DFT results

Crystal, Case, Functional, Remark, "log10(reaction probability per collision from the gas) at 300 °C, site blocking by the layer ignored"
*HCOOH → *HCOO + *H on Rh(211) predosed with chlorine to 5.6 atoms nm⁻², 1.07 nm² cell, harmonic transition-state theory on optB88-vdW//rev-vdW-DF2, the same calculation in rev-vdW-DF2 missed its lab check on clean surfaces' barriers; any barrier to entering the layer is left out, -2.3
Mo((CH3)3CN)2(N(CH3)2)2* → Mo(CH3C(CH2)(CH3)N)((CH3)3CN)(N(CH3)2)2* + H* step on Mo(321) with a preadsorbed CO layer of 5.4 nm⁻², 1.67 nm² cell, harmonic transition-state theory on RPBE//rev-vdW-DF2, "may be too fast, as any rise to the separated fragments isn't counted", -30.4